First-principles data

Task: estimate the rev-vdW-DF2 result for CCuNO [#6].
Answer: avg. NN distance at the Cu site (2 neighbors) 2.029 angstrom